DFT results

Calculations on MoSeTe on WSTe with r²SCAN+rVV10 with HSE06 band edges (remark: this method failed a lab check: barrier for holes) yield a hole barrier from the lower sheet into the upper of 0.362 eV.
Calculations on a vertical HfS₃/InSe heterostructure of monolayers with r²SCAN+rVV10 with HSE06 band edges (remark: this method failed a lab check: barrier for holes) yield a hole barrier from the lower sheet into the upper of 0.087 eV.